First-principles data

| crystal | symmetry | system | functional | shortest Er–O separation, defect charge 0 [Å] | off-centre displacement of the Er atom at charge 0 [Å] | shortest Er–O separation, defect charge -2 [Å] | off-centre displacement of the Er atom at charge -2 [Å] |
|---|---|---|---|---|---|---|---|
| Aurivillius-phase SrBi2Ta2O9 | Cmc21 | Er on Ta's site | DD-RSH-CAM | 2.13 | 0.26 | 2.14 | 0.12 |